Simulation summary

Sc3NTe3 (P2_1/c)
functional: r2SCAN shifted to the HSE06 gap
calculated blueshift of the absorption onset from the bandgap: 0.27 eV
direct absorption onset at α = 10 μm⁻¹: 1.93 eV
optical absorption coefficient for vertical transitions at a wavelength of 589 nm: 17 per μm
ideal solar cell efficiency for a 0.5 μm thick absorber with direct absorption only: 25.9 %